Computed values

Calculations on Sr2SiO3(CO3) [P21] with HSE06 hybrid DFT yield a calculated E_g of 6.5 eV.